First-principles data

With r²SCAN+rVV10, we obtain for ThOBr (P4/nmm) a width of the energy window where the principal components of Re ε differ in sign of 0.00 eV, a chroma of 26, a CIELAB lightness of 48, a redness (a*) of -2, a CIE 1976 colour parameter b* of 26 and a plasma energy (minimum over polarisation directions) of 0.73 eV.